{"formula": "Ca2ZnSnF8", "sg": "No. 10", "xc": "DFT (r2SCAN)", "electron effective mass m* [m_0]": 0.74}